Simulation summary

ferroelectric orthorhombic HfO2, substitutional Ti on the Hf site paired with H at an interstitial site, charge +2, spin 1/2, about C1 symmetry, nucleus: Hf with 7 O at 2.11 to 2.22 Å, 2.16 Å from the atom with the most spin
functional: HSE06
remark: hardly checked against measurements for such a metal; the electron may be partly the host's own; the isotropic part lacks core polarization
A_iso(¹⁷⁷Hf): -13.7 MHz
¹⁷⁷Hf anisotropic hyperfine parameter b (A∥ = a + 2b): -0.49 MHz